* MnFeCo(001) (P21/m): r²SCAN surface energy 2.71 J/m²
* BaRu2As2 (Fddd): r²SCAN shear modulus 39 GPa, Young's modulus 105 GPa
* Co2RuAl3(10-10) (P-3m1), spin-unpolarized: r²SCAN work function 4.59 eV
* KLiAgSbS4 (I-4): r2SCAN+rVV10 volume 24.0 Å³ per atom